r²SCAN run on yttrium cyanamide (Y₂(CN₂)₃) (R-3c), (01-12) surface plane, outermost layer N, subsurface C finished: specific surface energy = 0.54 J m⁻²
r²SCAN run on NaMg(SO₄)F (C2/c), (110) surface plane, outermost layer O, subsurface NaSO finished: specific surface energy = 0.59 J m⁻²